{"formula": "Ga2SeS", "case": "Sb substitutional on Se (Sb_Se) in a sheet, 1 in 8", "xc": "DFT (r2SCAN)", "remark": "doubtful", "VBM depth below vacuum [eV]": 5.9}
{"formula": "GaAl4N5", "sg": "Immm", "case": "(001) surface, 21.7 Å film", "xc": "HISS", "VBM depth below vacuum [eV]": 5.6}
{"formula": "Al3BP3As(100) slab", "sg": "Pmm2, no. 25", "case": "9.2 Å film", "xc": "DFT (LDA)", "VBM depth below vacuum [eV]": 5.3}
{"formula": "Sr5N2Se2", "sg": "C2/m", "case": "(110) surface, 9.2 Å film", "xc": "hybrid DFT (HSE06)", "VBM depth below vacuum [eV]": 4.0}
{"formula": "Sr2MgSb2(110) slab", "sg": "Cmc21, no. 36", "case": "9.2 Å film", "xc": "hybrid DFT (HSE06)", "VBM depth below vacuum [eV]": 3.4}
{"formula": "Ga4AlP3Sb2", "sg": "Cm", "case": "(010) surface, 8.1 Å film", "xc": "DFT (r2SCAN)", "VBM depth below vacuum [eV]": 5.3}
{"formula": "BeHg4Te5(010) slab", "sg": "Cm, no. 8", "case": "4.5 Å film", "xc": "r2SCAN+D4", "VBM depth below vacuum [eV]": 5.3}
{"formula": "Be2HgZnTe4(11-20) slab", "sg": "P3m1, no. 156", "case": "10.4 Å film", "xc": "DFT (r2SCAN)", "VBM depth below vacuum [eV]": 5.3}
{"formula": "RaF2", "sg": "Fm-3m", "case": "(110) surface, 11.2 Å film", "xc": "r2SCAN+D4+SOC", "VBM depth below vacuum [eV]": 6.4}
{"formula": "Cd5S3Se2", "sg": "Cm", "case": "(010) surface, 4.2 Å film", "xc": "optB88-vdW", "VBM depth below vacuum [eV]": 5.9}
{"formula": "silver indium selenide (AgInSe2)", "case": "(11-20)-oriented film, about 9 Å thick (on the ordered crystal's own axes), with Te for the outermost Se", "xc": "DFT (r2SCAN)", "VBM depth below vacuum [eV]": 5.5}
{"formula": "CaHgBr2", "sg": "R-3m", "case": "(11-20) surface, 6.2 Å film", "xc": "r2SCAN+SOC", "VBM depth below vacuum [eV]": 6.0}
{"formula": "KNa2VSe4", "case": "(100)-oriented film, about 11 Å thick (on the ordered crystal's own axes)", "xc": "hybrid DFT (HSE06)", "VBM depth below vacuum [eV]": 6.1}
{"formula": "CaRuAsF(100) slab", "sg": "P4/nmm, no. 129", "case": "4.0 Å film", "xc": "vdW-DF", "VBM depth below vacuum [eV]": 3.9}
{"formula": "In3AlN2As2(010) slab", "sg": "Cm, no. 8", "case": "7.3 Å film", "xc": "DFT (r2SCAN)", "VBM depth below vacuum [eV]": 4.9}
{"formula": "KCoCl3(10-10) slab", "sg": "P63/mmc, no. 194", "case": "11.8 Å film", "xc": "DFT (r2SCAN)", "VBM depth below vacuum [eV]": 5.5}
{"formula": "Pb4SnS4Se(010) slab", "sg": "Imm2, no. 44", "case": "5.9 Å film", "xc": "DFT (PBEsol)", "VBM depth below vacuum [eV]": 4.2}
{"formula": "Na2ThAs2(10-11) slab", "sg": "P-3m1, no. 164", "case": "6.9 Å film", "xc": "DFT (PBEsol)", "VBM depth below vacuum [eV]": 3.0}
{"formula": "Hf3Zr2S5Se5", "sg": "Cm", "case": "sheet, 1 layer", "xc": "DFT (LDA)", "VBM depth below vacuum [eV]": 6.0}
{"formula": "Al2BP2As(100) slab", "sg": "I-4m2, no. 119", "case": "7.3 Å film", "xc": "DFT (r2SCAN)", "VBM depth below vacuum [eV]": 5.1}
{"formula": "Hg2ZnSTe2(100) slab", "sg": "I-4m2, no. 119", "case": "6.5 Å film", "xc": "DFT (r2SCAN)", "VBM depth below vacuum [eV]": 5.2}
{"formula": "gallium selenide (GaSe)", "case": "S substitutional on Se (S_Se) in a sheet, 1 in 18", "xc": "DFT (PBEsol)", "VBM depth below vacuum [eV]": 5.9}
{"formula": "Ge4SSe3", "case": "ultrathin sheet", "xc": "PBEsol+SOC", "VBM depth below vacuum [eV]": 4.3}
{"formula": "lanthanum titanium trioxide (LaTiO3)", "sg": "C2/m, no. 12", "case": "(001) surface plane, 11.7 Å film", "xc": "HISS+SOC", "VBM depth below vacuum [eV]": 2.7}
{"formula": "HgZnSSe(110) slab", "sg": "P2221, no. 17", "case": "12.2 Å film", "xc": "WC", "VBM depth below vacuum [eV]": 5.6}
{"formula": "SrCaAg2As2(11-20) slab", "sg": "P-3m1, no. 164", "case": "4.5 Å film", "xc": "DFT (PBEsol)", "VBM depth below vacuum [eV]": 3.6}
{"formula": "WMoS3Se", "sg": "Cm, no. 8", "case": "ultrathin sheet, 3 layers", "xc": "r2SCAN+D3(BJ)", "remark": "doubtful", "VBM depth below vacuum [eV]": 5.8}
{"formula": "Cu2SnBr6", "case": "neutral Br vacancy in a sheet, 36-atom cell", "xc": "hybrid DFT (HSE06)", "VBM depth below vacuum [eV]": 6.4}
{"formula": "Mg2Zn3Te5(100) slab", "sg": "I-4m2, no. 119", "case": "8.8 Å film", "xc": "DFT (PBEsol)", "VBM depth below vacuum [eV]": 5.4}
{"formula": "SrS2O6", "case": "Cl substituting for S in a sheet, 12.5% Cl", "xc": "DFT (r2SCAN)", "VBM depth below vacuum [eV]": 6.3}
{"formula": "RuBiSb(010) slab", "sg": "P21/c, no. 14", "case": "6.8 Å film", "xc": "AM05", "VBM depth below vacuum [eV]": 4.3}
{"formula": "YSc2N3(100) slab", "sg": "P4/nmm, no. 129", "case": "9.8 Å film", "xc": "hybrid DFT (HSE06)", "VBM depth below vacuum [eV]": 3.5}